Calculated properties

| crystal | space group | method | remark | energy relative to the Cmm2 phase [meV per atom] |
|---|---|---|---|---|
| NbMo | Cmmm | PET-OMat-S (machine-learned potential) | - | -9.62 |
| rhombohedral ordered W$_{0.5}$Mo$_{0.5}$ | R$\bar{3}$m | CHGNet 0.3.0 (machine-learned potential) | doubtful: it relaxed to a cell whose proportions differ from the given one's by over 8% | 135.2 |